Ca2HgF6 [Immm], (001) biaxial strain, ε = +2.4%
functional: r²SCAN
wavenumber of the lowest-lying optical phonon at the Brillouin zone centre (negative if imaginary): 86.89 cm⁻¹
⟨ε_∞⟩: 2.514
zero-frequency electronic refractive index (directional average): 1.586

Hf2V3Ni [R-3m], constrained to the Ta2V3Ni lattice
functional: PBEsol
DOS within ~0.2 eV of E_F: 0.927 states/eV per atom

ZrPtSn [F-43m]
functional: PBEsol
remark: without LO-TO splitting
highest optical phonon frequency at Γ: 192 cm⁻¹

tellurium trioxide (TeO3) [R-3c], under 8 GPa pressure
functional: r²SCAN
wavenumber of the lowest-lying optical phonon at the Brillouin zone centre (negative if imaginary): 233.1 cm⁻¹
orientation-averaged phonon thermal conductivity at 300 K: 75.08 W m⁻¹ K⁻¹
κ_L perpendicular to c at 300 K: 63.58 W m⁻¹ K⁻¹
c-axis component of the lattice thermal conductivity tensor at 300 K: 98.10 W m⁻¹ K⁻¹
orientation-averaged phonon thermal conductivity at 300 K for isotopically pure material: 78.42 W m⁻¹ K⁻¹

Au5Pb [R32]
functional: PBEsol+SOC
DOS within ~0.2 eV of E_F: 0.293 states/eV per atom

SrMgAg2Zn2 [P-3m1]
functional: AM05
volume per atom: 21.2 Å³ per atom

BaAuGe [P-6m2]
functional: PET-OMat-S (machine-learned potential)
formation energy: -0.66 eV per atom

ordered Si0.25Ge0.75 [R3m], (0001) biaxial strain, ε = -3%
functional: r²SCAN
wavenumber of the lowest-lying optical phonon at the Brillouin zone centre (negative if imaginary): 58.43 cm⁻¹

TiSiC2 [P63mc], -3% biaxial strain in the (10-10) plane
functional: MACE-MPA-0 (machine-learned potential)
strain energy: 15.47 meV/atom
⟨σ_∥⟩ (tension positive): -7.897 GPa

HfNb2VN4 [P3m1]
functional: HSE06
formation energy: -1.27 eV per atom

ordered Cd0.75Mg0.25S0.5Se0.5 [P3m1]
functional: GLLB-SC
electron band mass: 0.17 mₑ

K2BeO2 [I4/mmm]
functional: GW (G0W0@HSE06)
calculated energy band gap: 5.62 eV